DFT results

At the GGA-PBEsol level, PrNi₂B₂C in I4/mmm, #139 shows a total magnetic moment per atom of 0.3 μ_B/atom.
According to DFT-LDA, the (100) surface of VTaO4 in Cmmm (9.9 Å film) has a total magnetic moment per atom of 0.3 μ_B/atom.
At the GGA-PBE level, the (111) surface of face-centered cubic Co (12.2 Å slab) shows a total magnetic moment per atom of 1.7 μ_B/atom.
At the GGA-PBEsol level, the (001) surface of RuNi₂Cu₂ in C2/m, #12 (8.1 Å slab) shows a total magnetic moment per atom of 0.3 μ_B/atom.
According to WC, MnCoO3 in R-3 (remark: not the ground state) has a total magnetic moment per atom of 1.2 μ_B/atom. When it is measured, the saturation moment per atom is 0.144 μB (ilmenite, extrapolated to 0 K and infinite field).
According to GGA-PBE, L12 Fe₃Ge has a total magnetic moment per atom of 1.6 μ_B/atom. As measured, it has a saturation moment per atom of 1.65 μB (cubic).
According to r2SCAN meta-GGA, MnZnS2 in P3m1 (remark: not the ground state) has a total magnetic moment per atom of 1.2 μ_B/atom.
At the GGA-PBEsol level, HfZrMn₄ in P6₃mc, #186 shows a total magnetic moment per atom of 0.3 μ_B/atom.